Calculated properties

With r2SCAN-D4//ωB97X-D3(BJ), we obtain for the oxidative addition RhCl(PF3)(g) + SiH2Cl2(g) → Rh(SiH2Cl)Cl2(PF3)(g) (remark: the same calculation in ωB97M-V missed its lab check on activation energies) an enthalpy change at 298 K from the separated reactants to the singlet activated complex of step 2 of 2 of -117.5 kJ/mol.
Calculations on the splitting of adsorbed SiH3Cl into adsorbed SiH2Cl and one hydrogen adatom on the silicon-terminated (10-11) plane of hexagonal MoSi2 with harmonic transition-state theory on rev-vdW-DF2 (remark: this method missed its lab check on barriers; a pose with a barely broken bond is lower; the saddle is mainly another motion than the bond's breaking; further bonds break past the saddle) yield a log10 of the reverse reaction rate per site in s⁻¹ at unit coverages and 300 °C of 2.9.
With RPBE//r2SCAN+rVV10, we obtain for the etch step (*O)3SiH + HF(g) → (*O)3SiF + H2(g) (HF replacing H) on hydroxylated α-cristobalite SiO2(101) (4.9 OH/nm², single silanols) (simulation box with 1.63 nm² in-plane area) (remark: not checked against measurements) an E_ads of the reactant (negative if bound) of -0.39 eV, a ΣE(isolated products) − ΣE(isolated reactants) of -1.23 eV, a ΔE_rxn from isolated reactants to adsorbed products (before desorption) of -1.20 eV and an E_des of the gaseous product of -0.03 eV.
Calculations on an O atom (bonded to 1 Ga and 2 Zn; 3.03 Å from the defect) at an O vacancy holding one H (charge -1; as H on metal; the missing O was bonded to 1 Ga and 3 Zn; nearest metals Zn at 1.4 Å, Zn at 1.4 Å, Zn at 1.6 Å, Zn at 3.4 Å and Zn at 3.4 Å) in amorphous phase of In-Ga-Zn-O with 1:3:6 cation stoichiometry with HSE06 on r2SCAN geometries (remark: such values missed their lab check; a learned potential made the glass; metals trap two of the electrons, and in HSE06 such forms are almost never as stable as charge +1) yield an oxygen-17 quadrupolar coupling C_Q of 5.50 MHz.
With r²SCAN, we obtain for an O atom (bonded to 2 In and 1 Ga; to 3 In and 1 Ga without the defect; 1.58 Å from the defect) at interstitial H (charge -1; as a hydroxyl; nearest metals Ga at 2.3 Å, Ga at 2.5 Å, Zn at 2.8 Å, In at 2.9 Å and In at 3.0 Å) in a-InGaZnO4 (remark: such values missed their lab check; a learned potential made the glass; it may ionize in a larger cell; metals trap two of the electrons, and in HSE06 such forms are almost never as stable as charge +1; includes a lasting rearrangement of the glass; the sign means little, as η is near 1) an oxygen-17 quadrupolar coupling C_Q of 3.29 MHz and an EFG asymmetry parameter η of 0.93.
Calculations on an O atom (bonded to 3 In; 3.33 Å from the defect) at interstitial H (charge +1; as a hydroxyl; nearest metals Zn at 2.4 Å, Zn at 2.5 Å, Zn at 2.6 Å, In at 2.8 Å and In at 3.6 Å) in amorphous phase of In-Ga-Zn-O with 4:2:3 cation stoichiometry with r²SCAN (remark: such values missed their lab check; a learned potential made the glass; includes a lasting rearrangement of the glass) yield an oxygen-17 quadrupolar coupling C_Q of 4.13 MHz and an EFG asymmetry parameter η of 0.45.
With r2SCAN+rVV10, we obtain for ZrO2 with the monoclinic P21/c structure and dual cation substitution by In (12.5%) and Nb (12.5%) (stress-free, Zr24In4Nb4O64 SQS supercell, one configuration) (remark: not checked against measurements) a K_VRH of 151 GPa and a shear modulus G (VRH) of 84 GPa.
Calculations on the H_i defect in ordered Hf0.5Zr0.5O2 (P2_1, no. 4) (ordered alloy) with DD-RSH-CAM (remark: a lower state may be missing; the carriers may be the host's own; a further charge may be stable; this method missed its lab check) yield a highest thermodynamically stable charge state of 1 e and a lowest thermodynamically stable charge state of -1 e.
Calculations on gaseous SnFCl⁺ (doublet, cation of: chlorofluorotin) with ωB97X-D3(BJ) yield a harmonic wavenumber of normal mode 1 of 3 in order of increasing frequency of 119 cm⁻¹, a harmonic wavenumber of normal mode 2 of 3 in order of increasing frequency of 385 cm⁻¹ and a harmonic wavenumber of normal mode 3 of 3 in order of increasing frequency of 676 cm⁻¹.
Calculations on the antiphase boundary on (0 0 1) with displacement vector 1/2[1 -1 0] in L12 Al3Lu with r²SCAN yield a maximum interstitial hole radius, hole centre to nearest atom centre of 2.09 angstrom.
With r²SCAN, we obtain for a free-standing 0.76 nm thick (100) film of Rh (Fm-3m) (4 atomic layers, with 6.9 H atoms/nm² adsorbed in an ordered layer on the top face, 300 K, current along [001]) (remark: not checked against measurements; magnetic here, unlike the bulk, perhaps spuriously; functionals differ widely on its moments) a G_ball/W of 15.5 G₀/nm, an area-normalized ballistic conductance of 1.58 ×10¹⁵ S/m², a ballistic conductance per unit area normalised by its bulk value of 0.662, a σ/σ_bulk (same constant τ) of 0.395, a majority-spin ballistic conductance fraction G_maj/(G_maj + G_min) of 38 % and a ballistic conductance normalised by that of the bare film for the same transport direction of 0.889.
With ωB97M-V//ωB97X-D3(BJ), we obtain for gaseous GaO2 (name: gallium dioxide) a ΔE for anion relaxation from the neutral equilibrium structure of -0.15 eV.